Computed values

| Crystal | Symmetry | Case | Theory | Remark | Surface energy per unit area [J m⁻²] |
|---|---|---|---|---|---|
| RhNi$_{4}$Cu$_{4}$ | I4/mmm | (0 0 1) face, 3.5 Å thick film | WC | doubtful: it includes the strain energy of another functional's geometry | 2.50 |
| GaAl$_{4}$P$_{4}$As | Imm2 | (1 0 0) face, 5.8 Å thick film | SevenNet-0 (machine-learned potential) | - | 0.78 |
| HgZn$_{4}$SeTe$_{4}$ | R3m | (11$\bar{2}$0) face, 6.4 Å thick film | r2SCAN+SOC | doubtful: it includes the strain energy of another functional's geometry | 0.27 |
| ZrPdNiSn | F$\bar{4}$3m | (1 1 0) face, 4.5 Å thick film | SevenNet-0 (machine-learned potential) | - | 0.99 |